| formula | case | functional | remark | log10 of the equilibrium site occupancy (fraction of sites) by the intact molecule at 250 °C, neglecting reactions |
|---|---|---|---|---|
| clean (110) facet of W | (cyclopentadienyl)tris(dimethylamido)hafnium adsorbed on a full inhibitor layer of acetylacetone (enol) (bound by Hacac → C5H7O2* + ½ H2; 2.7 per nm²), less one molecule per cell,, surface cell area 1.48 nm², p = 10 Pa | transition-state theory on r²SCAN+rVV10 | not checked against measurements; with estimated vibrations | 0.0 |
| bare Cu(111) | bis(ethylcyclopentadienyl)ruthenium adsorbed on a full inhibitor layer of butylphosphonic acid (bound by BuPO3H2 → PC4H10O3* + ½ H2; 5.4 per nm²), 1.48 nm² cell, gas at 10 Pa | transition-state theory on r²SCAN+rVV10 | not checked against measurements; with estimated vibrations | -9.4 |
| amorphous SiO2 with 4.1 OH per nm² | bis(cyclopentadienyl)ruthenium adsorbed on a full inhibitor layer of (dimethylamino)trimethylsilane (bound by SiMe3(NMe2) + H* → SiC3H9* + C2H7N; 2.8 per nm²), less one molecule per cell,, 1.45 nm² cell, gas at 10 Pa | transition-state theory on ωB97M-V//r²SCAN+rVV10 | not checked against measurements; one patch of a glass that a learned potential made; the slab has a lower form; with estimated vibrations | -5.8 |
| amorphous Al2O3 with 7.2 OH per 100 Å² of surface | Mo(CO)6 adsorbed on a full inhibitor layer of 1-octanethiol (bound by OctSH + OH* → C8H17S* + H2O; 4.5 per nm²), surface cell area 1.11 nm², p = 10 Pa | transition-state theory on r²SCAN+rVV10 | not checked against measurements; one patch of a glass that a learned potential made; the slab has a lower form; with estimated vibrations | -9.0 |
| clean (0001) facet of Ru | bis(2,4-dimethylpentadienyl)ruthenium adsorbed on a full inhibitor layer of bis(dimethylamino)dimethylsilane (bound by SiMe2(NMe2)2 → SiC6H17N2* + ½ H2; 1.9 per nm²), surface cell area 1.57 nm², p = 10 Pa | transition-state theory on optB88-vdW//r²SCAN+rVV10 | not checked against measurements; with estimated vibrations | -6.9 |
| amorphous Si3N4 with 4.3 NH2 and 4.3 NH per nm², carrying the product of RuO4 → RuO4* (with new covalent bonds) | H2 adsorbed, surface cell area 1.16 nm², p = 10 Pa | transition-state theory on optB88-vdW//r²SCAN+rVV10 | not checked against measurements; one patch of a glass that a learned potential made; the precursor's own reaction is doubtful; the slab has a lower form | -7.5 |
| amorphous HfO2 with 6.7 OH per 100 Å² of surface | (3-aminopropyl)triethoxysilane adsorbed, surface cell area 1.19 nm², p = 10 Pa | transition-state theory on optB88-vdW//r²SCAN+rVV10 | not checked against measurements; one patch of a glass that a learned potential made | 0.0 |
| amorphous Si2N2O with surface coverages of 1.7 nm⁻² for NH2, 3.4 nm⁻² for OH and 3.4 nm⁻² for NH | AsH3 adsorbed, surface cell area 1.18 nm², p = 10 Pa | transition-state theory on r²SCAN+rVV10 | not checked against measurements; one patch of a glass that a learned potential made; the slab has a lower form | -8.2 |
| clean (110) facet of Mo | H2 adsorbed on a full inhibitor layer of benzenethiol (bound by PhSH → C6H5* + S* + ½ H2; 2.0 per nm²), surface cell area 1.54 nm², p = 10 Pa | transition-state theory on rev-vdW-DF2//r²SCAN+rVV10 | r2SCAN+rVV10 missed its lab check on layers' densities and losses | -7.6 |